Simulation summary

At the r2SCAN on HSE06 geometries level, a Si vacancy (V_{Si}) in quartz (silicon(IV) oxide) (P3₂21) (charge -3, spin 1/2, about C1 symmetry, nucleus: O with 2 Si at 1.58 to 1.82 Å, part of the defect, 2.97 Å from the atom with the most spin) (remark: HSE06, which gave the structure, may spread the hole too far; in a test radical the isotropic part was over 25% off the all-electron value) shows an isotropic ¹⁷O hyperfine coupling a of 0.84 MHz and an axial ¹⁷O hyperfine coupling b (A∥ = a + 2b) of -0.20 MHz.